Computed values

Calculations on a (010) slab of cobalt phosphosulphide (CoPS) in P2_1/c, monoclinic (13.4 Å thin film) with HSE06 yield a VBM depth below vacuum of 5.35 eV.
With r²SCAN, we obtain for Au3Pd4Sc(100) surface in I4/mmm, tetragonal (6.1 Å thin film) a surface formation energy of 1.48 J/m2.
Calculations on V(Te)^0 in SeSi3Te3Y8 in R-3m, rhombohedral (cell size N_atoms = 30) with r2SCAN+D3(BJ)-ATM yield a DOS near EF (about ±0.4 eV) of 0.437 states/eV per atom.
With GGA-PBEsol, we obtain for V(Sb)^0 (site 4 of 4) in a sheet of SSb4SeTe4 (cell size N_atoms = 20) (remark: doubtful) a net μ_spin per cell of 0.322 μB and a largest atomic spin magnetic moment of 0.037 μB.